WC gives the (110) facet of AgAuCaSr (F-43m) (7.9 Å film) a DOS near E_F (about ±0.2 eV) of 0.652 states/eV per atom. HSE06 hybrid DFT gives Nb4TaCN4 (I4mm) a DOS near E_F (about ±0.2 eV) of 0.326 states/eV per atom. DFT-LDA gives a neutral vacant antimony site (next to 2 B) in InB4Sb5 (Cm) (30-atom cell) a DOS near E_F (about ±0.4 eV) of 0.141 states/eV per atom. PET-OMat-S+D3(BJ) (machine-learned potential) gives SrBiVO5 (P-1) a shear modulus (VRH average) of 25.79 GPa, an E_VRH of 63.67 GPa, a Hill-averaged Poisson ratio of 0.234, a longitudinal wave speed c_L in a polycrystal of 3.637 km s⁻¹, a shear sound speed (polycrystalline) of 2.142 km s⁻¹ and an elastic-constant Debye temperature T_D of 281.7 K. rev-vdW-DF2 gives SnMo2TaS8 (P-6m2) a DOS near E_F (about ±0.4 eV) of 0.243 states/eV per atom. DFT-LDA predicts that the (100) facet of Bi2Sc2Sr2S (I4/mmm) (7.3 Å film) (remark: doubtful: it includes the strain energy of another functional's geometry) has a surface formation energy of 0.9 J/m². r2SCAN meta-GGA predicts that the (001) facet of Ti6C2O (P42/mnm) (18.3 Å film) has a calculated band gap of 0.0 eV. r2SCAN+SOC gives Mg4Pt2PdAu (R-3m) a DOS near E_F (about ±0.2 eV) of 0.358 states/eV per atom. r2SCAN meta-GGA gives lead-site vanadium in PbSe2 (I4/mcm) (6.25% V) a cell parameter a of 6.452 Å, a length of lattice vector c of 7.745 Å, a ⟨d⟩ from the doped site to its 8 NNs of 2.792 Å and a change in cell volume per atom of -1.508 %. DFT (PBEsol) gives a neutral Ta vacancy in TaRu2Rh (P4/mmm) (32-atom cell) a DOS near E_F (about ±0.4 eV) of 1.055 states/eV per atom. HSE06 hybrid DFT gives the (010) facet of BiCuBaSe3 (P21/m) (4.2 Å film) a calculated band gap of 2.1 eV. HSEsol gives a sheet of SbS2 (C2/m) (2 layers) a calculated band gap of 1.9 eV. HSE03+SOC predicts that the (100) facet of RuLaGe3 (I4mm) (6.6 Å film) has a DOS near E_F (about ±0.2 eV) of 0.408 states/eV per atom. r2SCAN meta-GGA gives PrCu2P2 (P4/nmm) a calculated band gap of 0.0 eV. vdW-DF-cx gives a neutral vacant silicon site in TiSi (Cmmm) (32-atom cell, Ti-rich) (remark: doubtful: it includes the strain energy of another functional's geometry) a ΔE_f of 1.0 eV. DFT (PBEsol) gives Fe2Ti3ZrAs3 (Amm2) a magnetic moment per atom of 0.2 Bohr magnetons per atom. DFT-LDA gives W2STe3 (P-3m1) a calculated electronic gap between occupied and empty levels of 0.000 eV. r2SCAN+SOC gives a neutral arsenic-on-indium antisite defect in Al2In2P3As (Fmm2) (32-atom cell, from the pure elements) (remark: doubtful: it includes the strain energy of another functional's geometry) a ΔE_f of 2.2 eV. r2SCAN+SOC predicts that ZrNaS2 (R-3m) has a formation energy per atom of -1.8 eV atom⁻¹. PET-OMAD-S (machine-learned potential) gives the (110) facet of AlZnRhIr (F-43m) (6.3 Å film) a surface formation energy of 2.1 J/m². PBEsol+D3 gives the (11-20) facet of Zn3CdTe4 (R3m) (4.4 Å film) (remark: doubtful: it includes the strain energy of another functional's geometry) a surface formation energy of 0.4 J/m². HSE12s predicts that the (010) facet of Nb2TaHf3C6 (C2/m) (14.4 Å film) has a calculated band gap of 0.0 eV. GFN1-xTB (tight binding) gives W3Se2S3Te (Cm) (remark: doubtful: it relaxed to a cell whose proportions differ from the given one's by over 8%) a calculated band gap of 1.3 eV. r2SCAN meta-GGA predicts that a neutral vacant sodium site in Ti2BiNaO6 (R3) (40-atom cell) (remark: doubtful) has a net spin magnetisation per cell of 1 μB.